r2SCAN with HSE06 band edges predicts that a Fe interstitial defect in luzonite AlGa3As4 (P-43m) (an ordered alloy, in the growth that favours it most, with chemical potentials relative to the elements of 0 eV for Fe) (remark: a lower state may be missing; the defect may not keep this charge in a larger cell; not checked against measurements) has a formation energy at the VBM for charge state +3 of 1.72 eV and a formation energy at the VBM for charge state -1 of 4.87 eV.

r2SCAN with HSE06 band edges gives Si at the Mg position in cubic Zn7MgSe8 (F-43m) (an ordered alloy, in the growth that favours it most, with chemical potentials relative to the elements of 0 eV for Si and -2.1 eV for Mg) (remark: not checked against measurements) a formation energy at the VBM for charge state +2 of -1.52 eV and a formation energy at the VBM for charge state 0 of 2.17 eV.

r2SCAN+rVV10 with HSE06 band edges predicts that C at the Mo position in 2H-MoSe2 (in the growth that favours it most, with chemical potentials relative to the elements of 0 eV for C and -2.27 eV for Mo) (remark: not checked against measurements) has a formation energy at the VBM for charge state -3 of 8.69 eV.

HSE06 predicts that a W interstitial defect in orthorhombic Sb2Se3 (with the pure elements as reservoirs) (remark: a lower state may be missing; a hybrid suits this metal reservoir poorly; not checked against measurements) has a formation energy at the VBM for charge state -4 of 7.10 eV.